Simulation summary

r2SCAN gives Al₆Pd₅ (Immm, orthorhombic) a formation enthalpy of -0.83 eV per atom.
r2SCAN predicts that LuSn3 (Cmcm) has a formation enthalpy of -0.36 eV per atom. In the lab, LuSn3 (Pm-3m) shows a formation enthalpy of -156.5 kJ/mol (e.m.f.).
r2SCAN predicts that Cu₂La₃Si₃ (Cmcm, orthorhombic) has a formation enthalpy of -0.66 eV per atom.
r2SCAN predicts that CuNiFeGe₂ (P3m1, trigonal) has a formation enthalpy of -0.02 eV per atom.
r2SCAN predicts that double perovskite RhMgLa₂O₆ has a formation enthalpy of -2.79 eV per atom.
r2SCAN predicts that SrMg2O3 (Immm) has a formation enthalpy of -2.90 eV per atom.
r2SCAN gives ZnY₃N (Pnma, orthorhombic) a formation enthalpy of -0.98 eV per atom.
optB86b-vdW gives SnCdNa₂ (P6₃/mmc, hexagonal) a formation enthalpy of -0.22 eV per atom.
r2SCAN gives Cr₄Nb₂Si₅ (Ibam, orthorhombic) a formation enthalpy of -0.41 eV per atom.
HSEsol predicts that Y₃RuP₄O₁₆ (P1, triclinic) has a formation enthalpy of -2.80 eV per atom.
r2SCAN predicts that Co3Si2 (P-3m1) has a formation enthalpy of -0.28 eV per atom.
HSE06 gives BeCu₂GeS₄ (I-4, tetragonal) a formation enthalpy of -0.64 eV per atom.